Simulation summary

compound  system  theory  remark  E<sub>ads</sub> of the molecule (negative = bound) [eV]
amorphous SiO<sub>2</sub> surface with an OH density of 4.1 nm⁻²  pentakis(dimethylamido)tantalum adsorbed on a full inhibitor layer of bis(dimethylamino)dimethylsilane (bound by SiMe2(NMe2)2 + H* → SiC4H12N* + C2H7N; 2.1 per nm²), slab cell with a surface area of 1.45 nm²  HSE06-D3(BJ)//r2SCAN+rVV10  not checked against measurements; one patch of a glass that a learned potential made; the slab has a lower form  -0.88
clean Ru(0001) surface  HfCl4 adsorbed on a full inhibitor layer of acetic acid (bound by AcOH → C2H3O2* + ½ H2; 7.6 per nm²), slab cell with a surface area of 1.57 nm²  optB88-vdW//r2SCAN+rVV10  not checked against measurements  -0.47